α-cristobalite SiO2(101) with 2.4 OSiMe3 and 2.4 OH per nm², O atom (in O4Ru; bonded to Ru, and to C of the surface) of reacted RuO4 (turned into CH3O4Ru (with CH3 from the slab, on Si)), coverage 0.61 per nm² | r2SCAN ΔSCF on r2SCAN+rVV10 geometries (remark: not checked against measurements; one of several forms of this termination; other products may be lower) | initial-state contribution to the O 1s core-level shift relative to O bonded to Ru in gas-phase RuO4: -1.11 eV
OH-terminated m-HfO2(-111) (terminal OH: 2.3 nm⁻², bridging OH: 2.3 nm⁻²), O atom (in C9H24HfN3O3; bonded to 2 O, and to Hf of the surface) of the adsorbed product of the step O-Hf(NEtMe)3* + O3 → O-Hf(NEtMe)2(NMeCHMe-OOOH)* (earlier: Hf(NEtMe)4 binds at O-H and loses NEtMe as HNEtMe), surface coverage 0.76 nm⁻² | r2SCAN ΔSCF on r2SCAN+rVV10 geometries (remark: its lab check passed, but had no case like this; the product may have lower forms) | initial-state contribution to the O 1s core-level shift relative to the substrate peak: 5.00 eV